We ran r²SCAN+rVV10 on the (11-20) surface plane of Ir-Al compound IrAl3 [R-3m] (8.6 Å thick film) and found that its density of states N(E) averaged over approximately EF ± 0.2 eV is 0.434 states/eV per atom. We ran LDA on the (010) surface plane of MnP-type nickel monogermanide (5.2 Å thick film) and found that its density of states N(E) averaged over approximately EF ± 0.2 eV is 0.511 states/eV per atom.